{"formula": "SiO₂/Si₀.₇₅Ge₀.₂₅(110) strained to Si", "case": "Si dangling bond (backed by three Si, a centre of the Pb family) with added NH2 near the interface, located in Si₀.₇₅Ge₀.₂₅, interface 2 at a distance of 0.8 Å", "xc": "DFT-r2SCAN", "remark": "one site in one model; its depth differs with its charge; this method missed its lab check", "nitrogen-hydrogen bond length, charge state 0 [Å]": 1.008, "harmonic N-H stretching-mode wavenumber (q = 0) [cm^-1]": 3593, "fundamental N-H stretch frequency (anharmonic), charge state 0 [cm^-1]": 3447, "harmonic ν̃(N–D) for defect charge 0 [cm^-1]": 2625, "anharmonically corrected N-D stretch wavenumber for charge state 0 [cm^-1]": 2547}
{"formula": "a Si dangling bond (backed by two Si and one Ge) with added NH2 near the interface of HfO2/SiO2 on Si0.75Ge0.25(001) strained to Si", "case": "0.5 Å into the Si0.75Ge0.25 from interface 1, the upper (001) face of Si0.75Ge0.25 against SiO2", "xc": "DFT-r2SCAN", "remark": "one site in one model; its depth differs with its charge; this method missed its lab check", "nitrogen-hydrogen bond length, charge state 0 [Å]": 1.009, "harmonic N-H stretching-mode wavenumber (q = 0) [cm^-1]": 3581, "fundamental N-H stretch frequency (anharmonic), charge state 0 [cm^-1]": 3438, "harmonic ν̃(N–D) for defect charge 0 [cm^-1]": 2617, "anharmonically corrected N-D stretch wavenumber for charge state 0 [cm^-1]": 2540}
{"formula": "Se vacancy with added NH near the interface of amorphous HfO2 on monolayer WSe2", "case": "1.6 Å from interface 1 in monolayer WSe₂", "xc": "r2SCAN+rVV10", "remark": "one site in one model; this method missed its lab check", "nitrogen-hydrogen bond length, charge state 0 [Å]": 1.016, "harmonic N-H stretching-mode wavenumber (q = 0) [cm^-1]": 3460, "fundamental N-H stretch frequency (anharmonic), charge state 0 [cm^-1]": 3287, "harmonic ν̃(N–D) for defect charge 0 [cm^-1]": 2528, "anharmonically corrected N-D stretch wavenumber for charge state 0 [cm^-1]": 2436}
{"formula": "C on Ga's site with added H near the interface of Si3N4 on the polar faces of GaN", "case": "at a depth of 0.5 Å in GaN, measured from interface 1 between its Ga face (0001) and Si₃N₄", "xc": "DFT-r2SCAN", "remark": "one site in one model; this method missed its lab check", "nitrogen-hydrogen bond length, charge state +2 [Å]": 1.010, "harmonic N-H stretching-mode wavenumber (q = +2) [cm^-1]": 3555, "fundamental N-H stretch frequency (anharmonic), charge state +2 [cm^-1]": 3399, "harmonic ν̃(N–D) for defect charge +2 [cm^-1]": 2598, "anharmonically corrected N-D stretch wavenumber for charge state +2 [cm^-1]": 2514}
{"formula": "a Ga vacancy with added H near the interface of pseudomorphic Al0.25Ga0.75N on GaN(0001)", "case": "4.2 Å into the Al0.25Ga0.75N from interface 1, the Ga face, (0001), of GaN against Al0.25Ga0.75N", "xc": "DFT-r2SCAN", "remark": "one site in one model; this method missed its lab check", "nitrogen-hydrogen bond length, charge state -1 [Å]": 1.029, "harmonic N-H stretching-mode wavenumber (q = -1) [cm^-1]": 3301, "fundamental N-H stretch frequency (anharmonic), charge state -1 [cm^-1]": 3128, "harmonic ν̃(N–D) for defect charge -1 [cm^-1]": 2412, "anharmonically corrected N-D stretch wavenumber for charge state -1 [cm^-1]": 2319}